DFT-LDA run on In2PSb (space group No. 156), neutral P vacancy, pure-element reservoirs, 36-atom supercell (remark: doubtful: it includes the strain energy of another functional's geometry) finished: E_f = 2.2 eV
vdW-DF run on Ge7Si5 (space group P1), neutral H interstitial, 24-atom cell, Si-rich (remark: doubtful: it includes the strain energy of another functional's geometry) finished: E_f = 1.7 eV
DFT-LDA run on In6PAs5 (space group Cm), neutral As vacancy (site 2 of 5), 36-atom cell, from the pure elements (remark: doubtful: it includes the strain energy of another functional's geometry) finished: E_f = 2.7 eV
SevenNet-l3i5 (machine-learned potential) run on Zn3SeTe2 (space group No. 36), neutral Zn vacancy (site 1 of 3), pure-element reservoirs, 24-atom supercell finished: E_f = 1.7 eV
DFT (PBEsol) run on CoNiSi4 (space group R-3m), neutral Co interstitial, 24-atom cell, from the pure elements finished: E_f = 0.0 eV
DFT (r2SCAN) run on C4Si (space group R-3m), neutral C vacancy (site 4 of 4), 70-atom cell, C-rich finished: E_f = 4.0 eV
SevenNet-0 (machine-learned potential) run on willemite-II Si3N4, neutral interstitial O, 28-site supercell, μ_N at the N-rich limit finished: E_f = 2.4 eV
PET-OMat-S (machine-learned potential) run on Mo2WTaN4 (space group No. 10), neutral W on the Mo site (site 1 of 2), pure-element reservoirs, 32-atom supercell finished: E_f = 0.5 eV
DFT-LDA run on Pt3S2Se4 (space group No. 156), neutral Pt vacancy (site 3 of 3), pure-element reservoirs, 36-atom supercell (remark: doubtful: it includes the strain energy of another functional's geometry) finished: E_f = 3.5 eV
DFT (PBEsol) run on InYSc2O6 (space group No. 146), neutral In self-interstitial, pure-element reservoirs, 40-atom supercell finished: E_f = 6.2 eV
SevenNet-l3i5 (machine-learned potential) run on Sb4Se3Te3 (space group Pm), neutral Se-on-Sb antisite (next to 4 Se and 2 Te), 40-atom cell, from the pure elements (remark: doubtful: it includes the strain energy of another functional's geometry) finished: E_f = 0.7 eV
MACE-MPA-0 (machine-learned potential) run on Pd6AlBBi (space group P-6), neutral Pd vacancy (10-fold site), 27-atom cell, from the pure elements finished: E_f = 1.2 eV